Calculated properties

* ordered InAs0.5P0.5 (No. 156), (0001) biaxial strain, ε = +1%: DFT-r2SCAN (0001) out-of-plane strain -0.512 %
* gadolinium hexaboride (No. 221): MACE-MPA-0 (machine-learned potential) bulk elastic modulus 171 GPa; vs measured: bulk modulus = 190 GPa (single crystal, 298 K, X-ray compression)
* ZnCdSn2O6 (No. 146), +3.6% [0001] uniaxial strain: PET-MAD-S 1.6+D3(BJ) (machine-learned potential) volume per atom 12 Å³ per atom
* rock salt scandium mononitride, (111) biaxial strain, ε = +1%: DFT-PBE lowest zone-center optical phonon frequency (negative if imaginary) 262.5 cm⁻¹